DFT results

r2SCAN meta-GGA predicts that Pd4Pt5Al4 [I4/m] has an orbital-resolved DOS at E_F for Pd 4d (eV⁻¹ per Pd atom) of 0.29, an orbital-resolved DOS at E_F for Pt 5d (eV⁻¹ per Pt atom) of 0.27 and an orbital-resolved DOS at E_F for Al 3p (eV⁻¹ per Al atom) of 0.27.
r²SCAN+rVV10 gives tetragonal Au2InAlSe4 [#82] an orbital-resolved DOS at E_F for Au 5d (eV⁻¹ per Au atom) of 0.003, an orbital-resolved DOS at E_F for In 5s (eV⁻¹ per In atom) of 0.00, an orbital-resolved DOS at E_F for In 5p (eV⁻¹ per In atom) of 0.00, an orbital-resolved DOS at E_F for Al 3p (eV⁻¹ per Al atom) of 0.00 and an orbital-resolved DOS at E_F for Se 4p (eV⁻¹ per Se atom) of 0.003.